Relaxed structures from a DFT study of interstitial H at the (11-22) twin boundary in WC-type TaN

They can include metastable forms and reference structures, such as a clean host or a free molecule. Learned potentials proposed many of the starting structures, and made any amorphous part.

A slab (HN104Ta104), relaxed in r2SCAN with the first 24 atoms held:
209
Lattice="5.0862 8.2328 0 -5.0862 8.2328 0 0 0 39.57" pbc="T T F"
Ta 0.494 4.052 17.817
Ta -4.592 8.169 17.817
Ta 0.494 8.169 17.817
Ta 0.494 12.285 17.817
N -2.828 4.882 18.742
N 2.258 4.882 18.742
N -2.828 8.999 18.742
N 2.258 8.998 18.742
Ta -1.891 7.058 18.809
Ta 3.195 7.058 18.809
Ta -1.891 11.175 18.809
Ta 3.195 11.174 18.809
Ta 1.895 5 20.758
N -2.254 6.94 20.825
N 2.832 6.94 20.825
Ta -3.191 9.116 20.758
Ta 1.895 9.116 20.758
N -2.254 11.057 20.825
N 2.832 11.057 20.825
Ta 1.895 13.233 20.758
Ta -0.491 1.994 21.75
Ta -0.491 6.11 21.75
Ta -0.491 10.227 21.75
Ta -0.491 14.343 21.75
H 1.159 3.179 5.953
N -2.849 5.525 6.497
N 2.244 5.513 6.505
Ta -1.986 7.315 6.532
Ta 3.105 7.285 6.525
N 2.278 9.598 6.503
Ta -2.03 11.391 6.535
Ta 3.102 11.411 6.54
N -2.772 9.46 6.585
Ta 0.511 2.134 7.41
Ta 0.467 6.268 7.476
Ta 0.493 10.348 7.455
Ta 0.464 14.49 7.466
N -0.389 4.263 7.598
N -0.352 8.343 7.619
N 4.719 8.328 7.601
N -0.394 12.446 7.57
Ta -2.045 5.263 8.525
Ta 3.043 5.253 8.516
N -2.86 7.318 8.53
N 2.228 7.32 8.518
Ta -2.02 9.356 8.538
Ta 3.069 9.368 8.522
N -2.872 11.426 8.493
N 2.219 11.44 8.491
N -0.324 2.126 9.539
Ta 0.497 4.172 9.534
Ta -4.579 8.291 9.545
N -0.317 10.357 9.543
Ta 0.498 12.402 9.532
N -0.325 14.467 9.54
N -0.323 6.238 9.551
Ta 0.512 8.29 9.557
N -2.879 5.195 10.588
N 2.207 5.193 10.584
Ta -2.033 7.247 10.596
Ta 3.054 7.245 10.587
N -2.877 9.315 10.593
N 2.216 9.315 10.587
Ta -2.036 11.363 10.586
Ta 3.054 11.365 10.583
Ta 0.512 2.083 11.605
N -0.338 4.142 11.608
Ta 0.514 6.196 11.609
N -0.334 8.26 11.617
N 4.75 8.259 11.61
Ta 0.514 10.318 11.606
N -0.338 12.375 11.606
Ta 0.512 14.43 11.605
Ta -2.032 5.15 12.64
Ta 3.055 5.15 12.639
N -2.881 7.209 12.645
N 2.207 7.208 12.643
Ta -2.03 9.268 12.642
Ta 3.057 9.268 12.64
N -2.881 11.326 12.642
N 2.206 11.326 12.642
N -0.336 2.043 13.67
Ta 0.511 4.104 13.669
N -0.336 6.159 13.671
Ta -4.574 8.22 13.669
Ta 0.513 8.221 13.67
N -0.336 10.277 13.67
Ta 0.512 12.337 13.669
N -0.337 14.392 13.669
N -2.879 5.107 14.697
N 2.208 5.107 14.697
Ta -2.036 7.169 14.697
Ta 3.05 7.169 14.696
N -2.878 9.224 14.698
N 2.208 9.223 14.697
Ta -2.036 11.286 14.696
Ta 3.05 11.285 14.696
Ta 0.505 2.013 15.731
N -0.322 4.064 15.734
Ta 0.505 6.129 15.731
N -0.322 8.181 15.734
N 4.764 8.18 15.734
Ta 0.505 10.246 15.731
N -0.322 12.297 15.733
Ta 0.505 14.362 15.731
Ta -2.024 5.053 16.756
Ta 3.062 5.053 16.756
N -2.879 7.103 16.781
N 2.207 7.103 16.781
Ta -2.024 9.17 16.756
Ta 3.063 9.17 16.756
N -2.879 11.22 16.78
N 2.207 11.219 16.781
N -0.357 1.932 17.662
N -0.357 6.049 17.662
N -0.357 10.166 17.662
N -0.357 14.282 17.662
N 0.361 3.99 21.905
N -4.725 8.106 21.905
N 0.361 8.107 21.905
N 0.361 12.223 21.905
N -2.204 5.045 22.787
N 2.882 5.045 22.787
Ta -3.059 7.111 22.811
Ta 2.027 7.111 22.811
N -2.204 9.161 22.787
N 2.882 9.161 22.787
Ta -3.059 11.228 22.811
Ta 2.027 11.228 22.811
N 0.325 2.006 23.834
Ta -0.502 4.07 23.836
N 0.325 6.122 23.834
Ta -0.502 8.187 23.836
Ta 4.584 8.187 23.836
N 0.325 10.239 23.834
Ta -0.502 12.303 23.836
N 0.325 14.355 23.834
Ta -3.047 5.111 24.871
Ta 2.039 5.111 24.871
N -2.205 7.165 24.87
N 2.881 7.165 24.87
Ta -3.047 9.227 24.871
Ta 2.039 9.227 24.871
N -2.205 11.281 24.87
N 2.881 11.281 24.87
Ta -0.509 2.046 25.898
N 0.339 4.101 25.897
Ta -0.509 6.162 25.898
N -4.747 8.218 25.897
N 0.339 8.218 25.897
Ta -0.509 10.279 25.898
N 0.339 12.334 25.897
Ta -0.509 14.395 25.898
N -2.203 5.151 26.924
N 2.883 5.151 26.924
Ta -3.053 7.209 26.927
Ta 2.033 7.209 26.927
N -2.203 9.267 26.924
N 2.883 9.267 26.924
Ta -3.053 11.325 26.927
Ta 2.033 11.325 26.927
N 0.339 2.085 27.957
Ta -0.51 4.141 27.96
N 0.34 6.202 27.957
Ta -0.51 8.257 27.96
Ta 4.576 8.257 27.96
N 0.34 10.318 27.957
Ta -0.51 12.373 27.96
N 0.34 14.434 27.957
Ta -3.049 5.189 28.98
Ta 2.038 5.189 28.98
N -2.208 7.255 28.98
N 2.878 7.255 28.98
Ta -3.049 9.305 28.98
Ta 2.038 9.305 28.98
N -2.208 11.371 28.98
N 2.878 11.371 28.98
Ta -0.502 2.115 30.023
N 0.325 4.18 30.025
Ta -0.502 6.231 30.023
N -4.761 8.296 30.025
N 0.325 8.296 30.025
Ta -0.502 10.348 30.023
N 0.325 12.413 30.025
Ta -0.502 14.464 30.023
Ta -3.048 7.309 31.045
Ta 2.039 7.309 31.045
Ta -3.048 11.426 31.045
Ta 2.038 11.426 31.045
N -2.22 5.258 31.058
N 2.867 5.258 31.058
N -2.22 9.375 31.058
N 2.867 9.375 31.058
N 0.377 2.166 31.965
N 0.377 6.283 31.965
N 0.377 10.399 31.965
N 0.377 14.515 31.965
Ta -0.471 4.2 32.1
Ta -0.471 8.316 32.1
Ta 4.615 8.316 32.101
Ta -0.471 12.433 32.1
Ta -3.099 5.218 33.043
Ta 1.987 5.218 33.043
Ta -3.099 9.334 33.043
Ta 1.987 9.334 33.043
N -2.26 7.541 33.065
N 2.826 7.541 33.065
N -2.26 11.658 33.065
N 2.826 11.658 33.065
